Computed values

r2SCAN meta-GGA gives Sr3Mn2Cu2As4 (space group P-3m1, no. 164) an absolute value of the nuclear quadrupole coupling constant of copper of 55.2 MHz and a highest ν_NQR(Cu) of 27.6 MHz.
r2SCAN meta-GGA predicts that Hf3Ni2Cu (space group Cmmm, no. 65) has an absolute value of the nuclear quadrupole coupling constant of copper of 4.68 MHz and a highest ν_NQR(Cu) of 2.49 MHz.
r2SCAN meta-GGA predicts that Ta2Cr3Mn (space group R-3m, no. 166) has an absolute value of the nuclear quadrupole coupling constant of chromium of 4.90 MHz, a highest ν_NQR(Cr) of 2.69 MHz, a principal EFG component Vzz at the Mn site of -1.67 ×10²¹ V/m², a (Vxx − Vyy)/Vzz at the Mn site of 0.47, an absolute value of the nuclear quadrupole coupling constant of manganese of 13.3 MHz and a highest ν_NQR(Mn) of 3.84 MHz.
r²SCAN+rVV10 gives MnIn2SbSe6 (space group C2/c, no. 15) an absolute value of the nuclear quadrupole coupling constant of indium of 118 MHz, a highest ν_NQR(In) of 19.6 MHz, a principal EFG component Vzz at the Sb site of 1.26 ×10²¹ V/m², a (Vxx − Vyy)/Vzz at the Sb site of 0.32, an absolute value of the nuclear quadrupole coupling constant of antimony of 16.6 MHz and a highest ν_NQR(Sb) of 4.87 MHz.
r²SCAN+rVV10 gives Cs2AgNbS4 (space group Fddd, no. 70) an absolute value of the nuclear quadrupole coupling constant of sulfur of 7.47 MHz and a highest ν_NQR(S) of 3.83 MHz.
r2SCAN meta-GGA gives ScNiRhPd (space group Pmmm, no. 47) an absolute value of the nuclear quadrupole coupling constant of palladium of 120 MHz and a highest ν_NQR(Pd) of 34.5 MHz.
r2SCAN meta-GGA predicts that La2Zn7Al (space group P-4m2, no. 115) has an absolute value of the nuclear quadrupole coupling constant of aluminum of 6.41 MHz and a highest ν_NQR(Al) of 1.92 MHz.
r2SCAN meta-GGA gives Mg2GaAs (space group R-3m, no. 166) an absolute value of the nuclear quadrupole coupling constant of arsenic of 26.2 MHz and a highest ν_NQR(As) of 13.1 MHz.
r²SCAN+rVV10 predicts that C12H12Cl2N2Pt (space group C2/c) has an absolute value of the nuclear quadrupole coupling constant of chlorine of 39.5 MHz and a highest ν_NQR(Cl) of 19.8 MHz.
r2SCAN meta-GGA predicts that LiBeAsO4 (space group I-4, no. 82) has an absolute value of the nuclear quadrupole coupling constant of beryllium of 0.068 MHz, a highest ν_NQR(Be) of 0.034 MHz, a principal EFG component Vzz at the As site of 1.58 ×10²¹ V/m², a (Vxx − Vyy)/Vzz at the As site of 0.00, an absolute value of the nuclear quadrupole coupling constant of arsenic of 11.8 MHz and a highest ν_NQR(As) of 5.92 MHz.
r2SCAN meta-GGA predicts that MoPdAu (space group I4mm, no. 107) has an absolute value of the nuclear quadrupole coupling constant of palladium of 17.3 MHz and a highest ν_NQR(Pd) of 5.18 MHz.
r2SCAN meta-GGA gives Sc2ZrSn (space group P4/mmm, no. 123) an absolute value of the nuclear quadrupole coupling constant of zirconium of 23.3 MHz, a highest ν_NQR(Zr) of 6.99 MHz, a principal EFG component Vzz at the Sn site of 0.52 ×10²¹ V/m² and a (Vxx − Vyy)/Vzz at the Sn site of 0.00.
r²SCAN+rVV10 predicts that MgS2O6F2 (space group P-3) has an absolute value of the nuclear quadrupole coupling constant of sulfur of 13.5 MHz, a highest ν_NQR(S) of 6.73 MHz, a principal EFG component Vzz at the O site of 13.5 ×10²¹ V/m², a (Vxx − Vyy)/Vzz at the O site of 0.16, an absolute value of the nuclear quadrupole coupling constant of oxygen of 8.38 MHz and a highest ν_NQR(O) of 2.50 MHz.
r²SCAN+U predicts that K2Co(NO2)2Cl2 (space group P-1) has an absolute value of the nuclear quadrupole coupling constant of cobalt of 103 MHz, a highest ν_NQR(Co) of 19.9 MHz, a principal EFG component Vzz at the N site of -10.3 ×10²¹ V/m², a (Vxx − Vyy)/Vzz at the N site of 0.29, an absolute value of the nuclear quadrupole coupling constant of nitrogen of 5.09 MHz and a highest ν_NQR(N) of 4.19 MHz.
r2SCAN meta-GGA gives TiCrSb (space group Pnma, no. 62) an absolute value of the nuclear quadrupole coupling constant of chromium of 7.26 MHz, a highest ν_NQR(Cr) of 3.70 MHz, a principal EFG component Vzz at the Sb site of -3.21 ×10²¹ V/m², a (Vxx − Vyy)/Vzz at the Sb site of 0.40, an absolute value of the nuclear quadrupole coupling constant of antimony of 42.2 MHz and a highest ν_NQR(Sb) of 12.3 MHz.
r2SCAN meta-GGA predicts that NbMnGa (space group Imma) has an absolute value of the nuclear quadrupole coupling constant of manganese of 12.3 MHz, a highest ν_NQR(Mn) of 3.70 MHz, a principal EFG component Vzz at the Ga site of 5.31 ×10²¹ V/m², a (Vxx − Vyy)/Vzz at the Ga site of 0.67, an absolute value of the nuclear quadrupole coupling constant of gallium of 21.9 MHz and a highest ν_NQR(Ga) of 11.8 MHz.
r2SCAN meta-GGA predicts that TiV5Pd2 (space group P-4m2, no. 115) has an absolute value of the nuclear quadrupole coupling constant of palladium of 15.1 MHz and a highest ν_NQR(Pd) of 4.54 MHz.
r2SCAN meta-GGA predicts that Li6OCl4 (space group R-3c, no. 167) has an absolute value of the nuclear quadrupole coupling constant of oxygen of 1.18 MHz and a highest ν_NQR(O) of 0.353 MHz.
r²SCAN+rVV10 predicts that NH4K5Zn4Sn5S17 (space group I-4m2, no. 119) has an absolute value of the nuclear quadrupole coupling constant of nitrogen of 0.033 MHz, a highest ν_NQR(N) of 0.025 MHz, a principal EFG component Vzz at the H site of 3.14 ×10²¹ V/m², a (Vxx − Vyy)/Vzz at the H site of 0.00, an absolute value of the nuclear quadrupole coupling constant of hydrogen of 0.217 MHz and a highest ν_NQR(H) of 0.163 MHz.
r2SCAN meta-GGA gives EuLuCuS3 (space group Cmcm, no. 63) an absolute value of the nuclear quadrupole coupling constant of lutetium of 236 MHz, a highest ν_NQR(Lu) of 46.8 MHz, a principal EFG component Vzz at the Cu site of 1.26 ×10²¹ V/m², a (Vxx − Vyy)/Vzz at the Cu site of 0.69, an absolute value of the nuclear quadrupole coupling constant of copper of 6.72 MHz and a highest ν_NQR(Cu) of 3.61 MHz.
r2SCAN meta-GGA predicts that BaI2·2H2O (space group C2/c, no. 15) has an absolute value of the nuclear quadrupole coupling constant of oxygen of 8.47 MHz, a highest ν_NQR(O) of 2.31 MHz, a principal EFG component Vzz at the I site of -3.02 ×10²¹ V/m², a (Vxx − Vyy)/Vzz at the I site of 0.75, an absolute value of the nuclear quadrupole coupling constant of iodine of 50.3 MHz and a highest ν_NQR(I) of 13.9 MHz.
r²SCAN+U gives AlCrO3 (space group R-3) an absolute value of the nuclear quadrupole coupling constant of aluminum of 2.23 MHz, a highest ν_NQR(Al) of 0.668 MHz, a principal EFG component Vzz at the O site of -4.30 ×10²¹ V/m², a (Vxx − Vyy)/Vzz at the O site of 0.37, an absolute value of the nuclear quadrupole coupling constant of oxygen of 2.66 MHz and a highest ν_NQR(O) of 0.778 MHz.
r2SCAN meta-GGA predicts that Ag3Zn2In2 (space group P-1) has an absolute value of the nuclear quadrupole coupling constant of indium of 242 MHz and a highest ν_NQR(In) of 40.0 MHz.
r2SCAN meta-GGA predicts that HfTi2NiCu2Al3 (space group Amm2) has an absolute value of the nuclear quadrupole coupling constant of titanium of 18.9 MHz, a highest ν_NQR(Ti) of 3.89 MHz, a principal EFG component Vzz at the Ni site of -3.93 ×10²¹ V/m², a (Vxx − Vyy)/Vzz at the Ni site of 0.09, an absolute value of the nuclear quadrupole coupling constant of nickel of 15.4 MHz and a highest ν_NQR(Ni) of 7.70 MHz.